DFT results

gas-phase fragmentation of the GeF₃Cl⁻ anion to Cl⁻ and neutral GeF₃; ωB97M-V//ωB97X-D3(BJ) (remark: not checked against measurements); dissociation energy at 0 K: 2.10 eV
the gas-phase dissociation GaMe(CF3)⁺ → GaMe + CF3⁺; ωB97M-V//ωB97X-D3(BJ) (remark: not checked against measurements); dissociation energy at 0 K: 3.36 eV
gas-phase Cl-loss channel [SiCl₂I₂]⁺ → [SiClI₂]⁺ + Cl; ωB97M-V//ωB97X-D3(BJ) (remark: not checked against measurements); dissociation energy at 0 K: 2.39 eV
unimolecular decomposition of isolated Fe(OH)⁻ to OH⁻ and atomic Fe; ωB97M-V//ωB97X-D3(BJ) (remark: not checked against measurements); dissociation energy at 0 K: 2.83 eV